r2SCAN run on tetragonal MgV4Ir5 [P4/mmm, No. 123] finished: EFG Vzz (Mg) = -0.17 ×10²¹ V/m², η of the EFG at Mg = 0.00, modulus of the magnesium nuclear quadrupole coupling e²Qq/h = 0.841 MHz, Mg NQR frequency ν_NQR (highest line) = 0.252 MHz